- CeYTe$_{3}$ (space group Cmcm, orthorhombic): r²SCAN+rVV10 minimum yttrium–tellurium bond distance d$_{min}$ 2.98 Å, minimum cerium–tellurium bond distance d$_{min}$ 3.16 Å
- TiVRu$_{2}$ (space group P4/mmm, tetragonal): DFT (r2SCAN) minimum titanium–ruthenium bond distance d$_{min}$ 2.62 Å, minimum vanadium–ruthenium bond distance d$_{min}$ 2.62 Å
- Tm$_{3}$Mg$_{2}$Al$_{2}$ (space group Cmmm, orthorhombic): DFT (r2SCAN) nearest-neighbour spacing d(Al–Al) 2.61 Å, minimum magnesium–aluminum bond distance d$_{min}$ 2.97 Å, minimum thulium–aluminum bond distance d$_{min}$ 3.04 Å, minimum thulium–magnesium bond distance d$_{min}$ 3.32 Å
- SrLa$_{2}$Ni (space group R3m, rhombohedral): DFT (r2SCAN) minimum lanthanum–nickel bond distance d$_{min}$ 2.82 Å, nearest-neighbour spacing d(Sr–Sr) 4.16 Å